Computed values

With SevenNet-0 (machine-learned potential), we obtain for a neutral Ar interstitial in NaCuZr2F11 (space group P-1) (30-atom cell, from the pure elements) a formation energy of 0.46 eV. With MACE-MPA-0 (machine-learned potential), we obtain for Sc2Ni3Ge2 (space group Cm) an atomic volume of 15.0 A^3/atom. Calculations on Zn substituting for Ga (site 1 of 4) in In3Ga5P8 (space group Fmm2) (1 in 10) with SevenNet-0 (machine-learned potential) yield a substitution energy E_sub of 0.36 eV. With PET-OMat-S (machine-learned potential), we obtain for Ga replacing Si in W2Si (space group #140) (1/8 substitution) a substitution energy E_sub of 1.27 eV.